Simulation summary

Task: estimate the r2SCAN result for the neutral O vacancy (3-fold site) in rhombohedral NaTiO<sub>2</sub> in R3m (28-atom supercell, referenced to the pure elements).
Answer: formation energy 6.20 eV

Task: estimate the PBE result for tetragonal LaCo<sub>2</sub>GeSi in I4mm.
Answer: lattice constant a 4.017 Å, length of lattice vector c 10.34 Å, density 7.117 g/cm³, mean nearest-neighbour distance 2.477 Å and closest atom–atom distance 2.282 Å